With ωB97X-D3(BJ), we obtain for gaseous Sn(SiCl3)Cl3⁻ (doublet, anion of: trichloro(trichlorosilyl)tin) a ∠(Cl–Sn–Si)_max of 162 deg.